With DFT (r2SCAN), we obtain for Ti4WRu3 (space group P4/mmm, No. 123) a states at Fermi level with spin-orbit coupling of 0.42 per eV per atom and a cohesive energy with spin-orbit coupling of 6.17 eV/atom.
Calculations on Sc5Mg2Ni2Au (space group P4/mbm, No. 127) with DFT (r2SCAN) yield a resistivity times mean free path along worst axis of 28.7 ×10⁻¹⁶ Ω m².
Calculations on Mg2GeS4 (space group I-42m, No. 121) with DFT (r2SCAN) yield an energy above hull of 58 meV/atom, a cohesive energy of 3.84 eV/atom and a density of 2.46 g/cm³.
Calculations on Co4Ga3Sn (space group R-3m, No. 166) with DFT (r2SCAN) yield an elastic constant (C11) of 283 GPa, an elastic constant (C12) of 114 GPa, an elastic constant (C13) of 117 GPa, an elastic constant (C33) of 230 GPa, an elastic constant (C44) of 73.6 GPa and an elastic constant (C14) of -19.1 GPa.